First-principles data

hybrid DFT (HSE06) predicts that the La-C pair (LaHf–CO) in baddeleyite-type HfO₂ (4-fold Hf-coordinated O site, mean distance 2.20 Å, total magnetic moment 1 μB for q = -2 and 0 μB for q = -3, metastable configuration for q = -3) (remark: the pair isn't bound at some charges; the host also self-traps holes; such energies were too low in their lab check) has an Eem for hole capture at q = -3 (vertical, if radiative) of 3.00 eV and a vertical valence-band-to-defect transition energy, initial charge -2 of 4.88 eV.
HISS predicts that Tc replacing Al (TcAl) in α-Al₂O₃ (N↑ − N↓ equivalent to 3 μB at q = +1 and 2 μB at q = 0) (remark: such values missed their lab check) has a vertical PL energy, conduction band electron captured by the defect at q = +1 of 3.89 eV, an optical ionization energy (vertical) for electron detrapping from charge 0 of 6.14 eV, an Eem for hole capture at q = 0 (vertical, if radiative) of 3.31 eV and a vertical valence-band-to-defect transition energy, initial charge +1 of 5.55 eV.
hybrid DFT (HSE06) predicts that Cr on Ti's site in anatase TiO2 (I41/amd) (net spin 2 μB at charge 0 and 3 μB at charge -1) (remark: the host also self-traps holes; such energies were too low in their lab check) has an Eem for hole capture at q = -1 (vertical, if radiative) of 0.78 eV and a vertical valence-band-to-defect transition energy, initial charge 0 of 2.98 eV.
DD-r²SCAN predicts that the C-P pair (Cᵢ–P_C) in 4H-CSi (at the h site of C, total magnetic moment 1 μ_B for q = 0 and 0 μ_B for q = -1) (remark: such values missed their lab check) has a vertical PL energy, conduction band electron captured by the defect at q = 0 of 0.62 eV, an optical ionization energy (vertical) for electron detrapping from charge -1 of 1.47 eV, an Eem for hole capture at q = -1 (vertical, if radiative) of 2.03 eV and a vertical valence-band-to-defect transition energy, initial charge 0 of 2.88 eV.
DFT (r2SCAN) predicts that Cu replacing Zr (CuZr) in monoclinic O₂Zr (P2₁/c) (N↑ − N↓ equivalent to 0 μB at q = -1 and 1 μB at q = -2) (remark: the spin is unsure; the host also self-traps holes; such energies were too low in their lab check) has an Eem for hole capture at q = -2 (vertical, if radiative) of 0.35 eV and a vertical valence-band-to-defect transition energy, initial charge -1 of 2.19 eV.
DD-r²SCAN gives the H-Zr pair (Hᵢ–Zr_Si) in α-quartz O₂Si (P3₂21) (M_tot = 1 μ_B at q = 0, M_tot = 0 μ_B at q = -1, metastable state at q = 0) (remark: one charge is never the lowest (negative U); such values missed their lab check) a vertical PL energy, conduction band electron captured by the defect at q = 0 of 1.51 eV, an optical ionization energy (vertical) for electron detrapping from charge -1 of 7.10 eV, an Eem for hole capture at q = -1 (vertical, if radiative) of 3.48 eV and a vertical valence-band-to-defect transition energy, initial charge 0 of 9.07 eV.
HISS gives Pt on Al's site in wurtzite AlN (P63mc) (net spin 3 μB at charge 0 and 2 μB at charge -1) (remark: such values missed their lab check) a vertical PL energy, conduction band electron captured by the defect at q = 0 of 2.74 eV, an optical ionization energy (vertical) for electron detrapping from charge -1 of 4.04 eV, an Eem for hole capture at q = -1 (vertical, if radiative) of 2.58 eV and a vertical valence-band-to-defect transition energy, initial charge 0 of 3.88 eV.
DFT (r2SCAN) predicts that Y replacing Zr (YZr) in ordered Hf₀.₅Zr₀.₅O₂ (Pc) (N↑ − N↓ equivalent to 1 μB at q = 0 and 0 μB at q = -1) (remark: the same atoms are lower as another defect; such energies were too low in their lab check) has a vertical PL energy, conduction band electron captured by the defect at q = 0 of 3.56 eV.